montroydite (HgO) [Pnma]; PBE+D3 (remark: doubtful); conduction-band effective mass 1.26 m0
ordered Mg0.4Hg0.6Se [Imm2, No. 44]; RPBE; conduction-band effective mass 0.07 m0
B4N3P [Cm, No. 8]; GFN1-xTB (tight binding); conduction-band effective mass 1.96 m0
AlGa2N3 [P-3m1, No. 164]; LDA; conduction-band effective mass 0.27 m0
β-gallium(III) selenide; LDA; conduction-band effective mass 0.12 m0
In3GaSe4 [P3m1]; PBE+D3(BJ) (remark: doubtful: the gap is so narrow that the bands may be inverted); conduction-band effective mass 0.07 m0
InGa3S4 [P3m1]; r²SCAN+D3(BJ); conduction-band effective mass 0.54 m0
ZrSiC2 [P6_3mc, No. 186]; WC; conduction-band effective mass 0.45 m0
LuBiAl2O6 [Fm-3m, No. 225]; PBE; conduction-band effective mass 0.24 m0
ordered Cd0.75Zn0.25Se0.25Te0.75 [R3m, No. 160], P = 1.5 GPa; PBEsol; conduction-band effective mass 0.06 m0
GeSiN2O [P21], +0.75% biaxial strain in the (100) plane; revPBE+D3(BJ)-ATM; conduction-band effective mass 0.43 m0
LiAgTa2O6 [R32, No. 155], (0001) biaxial strain, ε = +3%; PBE (remark: doubtful); conduction-band effective mass 0.60 m0
delafossite copper tantalum nitride, +1.6% biaxial strain in (10-10), no Poisson relaxation; PBE (remark: doubtful); conduction-band effective mass 0.40 m0
ordered Rb0.6Na0.4Br [I4/mmm, No. 139]; PBE; conduction-band effective mass 0.39 m0
CdSn5S6 [Pm, No. 6], (010) biaxial strain, ε = +0.75%; LDA; conduction-band effective mass 0.34 m0
Mg3GeO4 [Cmmm, No. 65]; LDA; conduction-band effective mass 0.57 m0